VMn3C (P4/mmm)
functional: r2SCAN meta-GGA
energy of formation: -0.17 eV per atom

CsCuFe2Se3S (Imm2)
functional: HSE06 hybrid DFT
computed band gap: 1.29 eV

FeBSe3 (C2/m)
functional: r²SCAN+rVV10
largest atomic moment: 3.38 μB
magnetisation: 0.00 T
size of the spin polarisation at Fermi level: 0.00 %
lead of parallel spins over the best other order: -82 meV per magnetic atom

BiNbSb2Te6 (C2/m)
functional: r²SCAN+rVV10
remark: the magnetic order is undecided
net moment: 0.20 μB per atom